Within DFT-PBEsol, Ba3SeTe2 in P-6m2 (with the lattice vectors of Pb3SeTe2) is found to have a mean nearest-neighbour distance of 3.158 angstrom and a Ba-site bond distance averaged over the first neighbor shell of 3.218 angstrom.

AuGaO2 (gold gallium oxide) in P3m1 (with the lattice vectors of AuAlO2) was studied in PBE+D3(BJ), where its mean nearest-neighbour distance equals 1.943 angstrom and its average distance from the Ga site to its 4 nearest neighbors equals 1.878 angstrom.

AgInSeS in I212121 (+2% biaxial strain in the (010) plane, other dimensions held) was studied in DFT-PBE, where its mean nearest-neighbour distance equals 2.593 angstrom, its shortest S–neighbor distance in the first coordination shell equals 2.555 angstrom and its longest S–neighbour distance in the first coordination sphere equals 2.606 angstrom.

Within DFT (r2SCAN), MoHfCSi in R3m (with the lattice vectors of NbMoCSi) is found to have a mean nearest-neighbour distance of 2.265 angstrom and an average distance from the Hf site to its 3 nearest neighbors of 2.208 angstrom.